crystal & space group & theory & remark & alloy formation enthalpy from the Pm-3m parent compounds ScAg and MgAg [meV per atom] \\
\hline
MgScAg$_2$ & #123 & revTPSS & doubtful: it includes the strain energy of another functional's geometry & 49.62 \\